First-principles data

Within AM05, the (010) surface of AuCuIn8 in C222 (6.1 Å film) (remark: doubtful) is found to have a density of states within about 0.2 eV of the Fermi level of 0.487 states/eV per atom.
The (11-20) surface of TlBi2 in P6/mmm (11.5 Å film) was studied in r2SCAN (remark: doubtful), where its density of states within about 0.2 eV of the Fermi level equals 0.430 states/eV per atom.
HfTeS₂ in P2₁/m was studied in optB88-vdW (remark: doubtful: the k-mesh, or the interpolation on it, may be too coarse), where its density of states within about 0.2 eV of the Fermi level equals 0.053 states/eV per atom.
a Pd₅PtSi₃(010) slab in Amm2 (16.8 Å thick) was studied in PBE (remark: doubtful: the k-mesh, or the interpolation on it, may be too coarse), where its density of states within about 0.2 eV of the Fermi level equals 0.234 states/eV per atom.